Computed values

[HSE06-D3(BJ)//r²SCAN+rVV10] amorphous Si3N4 with surface densities of 4.3 NH2 and 4.3 NH per nm², reaction N-[C3H7Cl2Si]* + MoO2Cl2 → N-MoOCl2(O[C3H7Cl2Si])* at a full inhibitor layer of trichloro(propyl)silane (bound by Si(nPr)Cl3 + H* → SiC3H7Cl2* + HCl; 2.6 per nm²), less one molecule per cell,, 1.16 nm² periodic slab model (remark: not checked against measurements; an unconfirmed saddle; its edge-sharing tetrahedra may be unusually reactive; one patch of a glass that a learned potential made; the slab has a lower form): transition-state energy relative to the separated reactants = 1.21 eV, reaction barrier from the adsorbed state = 1.93 eV
[ωB97M-V//r²SCAN+rVV10] SiOCH, modeled as methylated amorphous SiO2 with 2.8 Si-CH3 and 1.4 OH per nm², reaction O-H* + Ru(PhEt)(Et-chd) → O-Ru(PhEt)(Et-chd·H)* (Ru(PhEt)(Et-chd) = (1-ethyl-1,4-cyclohexadiene)(ethylbenzene)ruthenium) at a full inhibitor layer of (dimethylamino)trimethylsilane (bound by SiMe3(NMe2) + H* → SiC3H9* + C2H7N; 0.7 per nm²), 1.45 nm² periodic slab model (remark: not checked against measurements; a spectator ligand has slipped on or left its metal; one patch of a glass that a learned potential made; the slab may have a lower form): transition-state energy relative to the separated reactants = 1.49 eV, ΔETS, inhibited minus uninhibited surface, each at its best site = 1.01 eV
[optB88-vdW//r²SCAN+rVV10] clean W(110) surface, reaction Hf(OtBu)4 → C16H35HfO4* + H* (by C-H scission; Hf(OtBu)4 = tetrakis(tert-butoxo)hafnium) at a full inhibitor layer of (dimethylamino)trimethylsilane (bound by SiMe3(NMe2) → SiC5H14N* + ½ H2; 2.0 per nm²), 1.48 nm² periodic slab model (remark: not checked against measurements): transition-state energy relative to the separated reactants = 0.92 eV, reaction barrier from the adsorbed state = 2.00 eV, ΔETS, inhibited minus uninhibited surface, each at its best site = 3.27 eV, ΔE_rxn (separated reactants → adsorbed products) = -0.25 eV
[optB88-vdW//r²SCAN+rVV10] clean Ru(0001) surface, reaction Ru(tmm)(CO)3 → Ru(tmm)(CO)2* + CO* (Ru(tmm)(CO)3 = tricarbonyl(trimethylenemethane)ruthenium) at a full inhibitor layer of acetylacetone (enol) (bound by Hacac → C5H7O2* + ½ H2; 2.5 per nm²), less one molecule per cell,, 1.57 nm² periodic slab model (remark: not checked against measurements; the top may be a constrained point on the way into the layer): transition-state energy relative to the separated reactants = 0.04 eV, ΔETS, inhibited minus uninhibited surface, each at its best site = 3.19 eV